Computed values

| compound | symmetry | method | E_f [eV atom⁻¹] | measured |
|---|---|---|---|---|
| cubic AsS3 | P4132 | r²SCAN+rVV10 | 0.0 | - |
| orthorhombic LiBaScS3 | Cmcm | DFT (r2SCAN) | -2.2 | - |
| monoclinic Na21Sr2O(CN2)11(NH2) | Cm | r²SCAN+rVV10 | -0.7 | - |
| SrLa2GaHf5Se3S10 | C2/m | DFT (r2SCAN) | -1.9 | - |
| monoclinic AgNpO4 | P21/c | DFT (r2SCAN) | -2.0 | - |
| InS | Pnnm | hybrid DFT (HSE06) | -0.6 | formation enthalpy = -138.1 kJ/mol, or -0.7157 eV/atom (298.15 K) |
| monoclinic Na2PtCuSn2 | P21/m | DFT (r2SCAN) | -0.3 | - |
| triclinic Si3O5 | P1 | r²SCAN+U | -2.8 | - |
| tetragonal ZnAu2GeO4 | I-42d | hybrid DFT (HSE06) | -0.9 | - |
| tetragonal BiVO4 | I41/acd | DFT-PBEsol | -2.0 | - |
| monoclinic Ta15NbW16O87Te | Cm | r²SCAN+rVV10 | -2.6 | - |
| monoclinic LiReO4 | C2/m | DFT (r2SCAN) | -2.0 | LiReO4 (phase not stated): formation enthalpy = -1060.4 kJ/mol, or -1.8317 eV/atom (298.15 K) |